DFT results

Within r²SCAN, In3AlP4 (P-43m) is found to have a maximum longitudinal piezoelectric coefficient e33* of 0.02 C/m2, a maximum longitudinal piezoelectric coefficient d33* of 0.2 pC/N, a maximum piezoelectric strain constant in shear of 0.3 pC/N, a hydrostatic piezoelectric strain coefficient (magnitude) of 0.0 pC/N, a highest longitudinal piezoelectric coefficient g of 1.8 mV m/N and a highest thickness coupling coefficient k_t² of 0.0 %.

Within r²SCAN, Ag₃PO₄ (R3c, no. 161) is found to have a maximum longitudinal piezoelectric coefficient e33* of 0.48 C/m2, a maximum longitudinal piezoelectric coefficient d33* of 23.4 pC/N, a hydrostatic piezoelectric strain coefficient (magnitude) of 5.1 pC/N, a highest longitudinal piezoelectric coefficient g of 165 mV m/N, a highest thickness coupling coefficient k_t² of 1.8 % and a k²_max (thickness-shear mode) of 10.7 %.